Task: estimate the optB88-vdW result for Pd2KH [Fd-3m].
Answer: shear modulus (Hill average) 16.06 GPa, Young's modulus (Hill average) 44.22 GPa, elastic constant C11 78.73 GPa, elastic constant C12 50.08 GPa and elastic constant C44 17.34 GPa

Task: estimate the PBEsol result for Sn6SiO8 [F-43m].
Answer: shear modulus (Hill average) 21.35 GPa, Young's modulus (Hill average) 54.92 GPa, elastic constant C11 61.70 GPa, elastic constant C12 33.39 GPa and elastic constant C44 28.12 GPa

Task: estimate the PET-OMat-S (machine-learned potential) result for Sn6SSe4Te [P3m1].
Answer: shear modulus (Hill average) 12.34 GPa, Young's modulus (Hill average) 32.73 GPa, elastic constant C11 66.18 GPa, elastic constant C12 21.46 GPa, elastic constant C13 24.61 GPa and elastic constant C33 30.26 GPa

Q: What does PBEsol give for Zn2Zr3Sc2 [R3m]?
A: The shear modulus (Hill average) is 41.30 GPa, the Young's modulus (Hill average) is 107.2 GPa, the elastic constant C11 is 158.1 GPa, the elastic constant C12 is 57.36 GPa, the elastic constant C13 is 48.87 GPa and the elastic constant C33 is 168.1 GPa.

Q: What does PET-OMat-S (machine-learned potential) give for Al4PAs2Sb [R3m]?
A: The shear modulus (Hill average) is 36.05 GPa, the Young's modulus (Hill average) is 90.84 GPa, the elastic constant C11 is 114.3 GPa, the elastic constant C12 is 37.03 GPa, the elastic constant C13 is 33.86 GPa and the elastic constant C33 is 130.6 GPa.

Task: estimate the PBEsol result for Ti3WN2 [Imm2].
Answer: shear modulus (Hill average) 85.50 GPa, Young's modulus (Hill average) 226.0 GPa, Drude plasma energy (mean over directions) 3.113 eV, resistivity times mean free path, ρλ (mean over directions) 14.62 10⁻¹⁶ Ω m², Poisson's ratio (Hill average) 0.322 and longitudinal speed of sound in a polycrystal 6.338 km/s

Q: What does PET-OMat-S (machine-learned potential) give for Cd2SnK2Te4 [C2/m]?
A: The shear modulus (Hill average) is 8.93 GPa, the Young's modulus (Hill average) is 23.03 GPa, the Poisson's ratio (Hill average) is 0.289, the longitudinal speed of sound in a polycrystal is 2.522 km/s, the transverse speed of sound in a polycrystal is 1.373 km/s and the elastic Debye temperature is 137.7 K.

Q: What does PBEsol give for AlIn4Sb3As2 [Imm2]?
A: The shear modulus (Hill average) is 24.28 GPa, the Young's modulus (Hill average) is 62.58 GPa, the Poisson's ratio (Hill average) is 0.289, the Vickers hardness (empirical estimate) is 3.666 GPa, the longitudinal speed of sound in a polycrystal is 3.893 km/s and the transverse speed of sound in a polycrystal is 2.122 km/s.